We ran r2SCAN on one impact of a neutral 50 eV Ar atom on CH3/Si(111) at full coverage, one CH3 per surface Si atom (incident along the normal, aimed at a point 0.1 Å from the highest Si atom, on a line that passes 0.96 Å from H 2.3 Å above the top and 0.99 Å from H 2.3 Å above the top, slab at 0 K, at the moment of the greatest force on the projectile) (remark: not checked against measurements; one trajectory, not a mean) and found that its potential energy referenced to the undisturbed surface and a distant projectile is 12.91 eV. When one impact of a neutral 50 eV Ar atom on clean W(110) surface (incident at 75° from the normal, on a line that passes 1.79 Å from W at the top and 1.24 Å from W at the top, slab at 0 K, at the moment of the greatest force on the projectile) is calculated with r2SCAN (remark: not checked against measurements; one trajectory, not a mean), the potential energy referenced to the undisturbed surface and a distant projectile is 3.08 eV. We ran PBEsol on r2SCAN geometries on one impact of a neutral 50 eV Ar atom on bare TiN(100) (incident along the normal, on a line that passes 1.08 Å from N at the top and 1.12 Å from Ti 0.2 Å below the top, slab at 0 K, at the moment of the greatest force on the projectile) (remark: not checked against measurements; one trajectory, not a mean) and found that its potential energy referenced to the undisturbed surface and a distant projectile is 21.78 eV. When one impact of a neutral 25 eV Ar atom on hydroxylated monoclinic HfO2(-111), with 2.3 terminal OH and 2.3 bridging OH per nm², after adding 3.1 HF per nm² (incident along the normal, aimed at a point 0.1 Å from the highest Hf atom, on a line that passes 0.69 Å from F 0.3 Å above the top and 0.10 Å from Hf 1.6 Å below the top, slab at 0 K, at the moment of the greatest force on the projectile) is calculated with RPBE on r2SCAN geometries (remark: not checked against measurements; one trajectory, not a mean), the potential energy referenced to the undisturbed surface and a distant projectile is 7.93 eV. We ran RPBE on r2SCAN geometries on one impact of a neutral 25 eV Ar atom on (0001) face of α-quartz SiO2 bearing 9.7 geminal Si–OH per nm², after 2.8 HF per nm² were added (incident along the normal, on a line that passes 1.49 Å from H 2.4 Å above the top and 1.65 Å from O 1.6 Å above the top, slab at 0 K, at the moment of the greatest force on the projectile) (remark: not checked against measurements; one trajectory, not a mean) and found that its potential energy referenced to the undisturbed surface and a distant projectile is 9.87 eV. We ran r2SCAN+rVV10 on r2SCAN geometries on one impact of a neutral 25 eV Xe atom on clean Mo(110) surface (incident along the normal, on a line that passes 0.87 Å from Mo at the top and 0.84 Å from Mo 2.1 Å below the top, slab at 0 K, at the moment of the greatest force on the projectile) (remark: not checked against measurements; one trajectory, not a mean) and found that its potential energy referenced to the undisturbed surface and a distant projectile is 10.00 eV.